First-principles data

formula & space group & system & method & remark & result \\
\hline
Hf1 O8 Ti1 V2 & P2 & -1.6% equibiaxial strain in (001) & DFT (PBE) & - & lattice constant a 5.343 Å; b-axis lattice constant 5.355 Å; c lattice constant 5.630 Å; crystal density 5.331 g cm⁻³; mean nearest-neighbour distance 1.915 Å; shortest V–neighbor distance in the first coordination shell 1.882 Å \\
Ba1 O6 Sr1 Zr2 & Imm2 & - & DFT (PBEsol) & - & average high-frequency dielectric constant 4.812; polarization-averaged long-wavelength refractive index 2.194 \\
Fe1 In2 O6 Ti1 & P6̄m2 & - & PET-OMat-S (machine-learned potential) & without LO-TO splitting & highest optical phonon frequency at Γ 605 cm⁻¹ \\
ordered Ta₀.₅Nb₀.₅Si & R3̄m & - & revTPSS & - & DOS near E_F (about ±0.2 eV) 0.632 states/eV per atom; Fermi-surface average of v_F 4.979 10⁵ m/s \\
half-Heusler TiCoSb & F-43m & -3% biaxial strain in the (111) plane & DFT (PBE) & - & theoretical E_gap 0.98 eV \\
Cr1 Ge3 Y1 & P6₃/mmc & - & PET-OMat-S (machine-learned potential) & without LO-TO splitting & highest optical phonon frequency at Γ 323 cm⁻¹ \\
ordered TiSi₀.₅Ge₀.₅ & Pmmm & -1.5% equibiaxial strain in (001) & DFT (PBE) & - & longest Si–X distance (X = first-shell neighbor) 2.939 Å; ε_zz (z normal to the (001) plane) 1.921 % \\
NaAgO & I4/mmm & - & r2SCAN meta-GGA & - & m_e* 0.57 m0 \\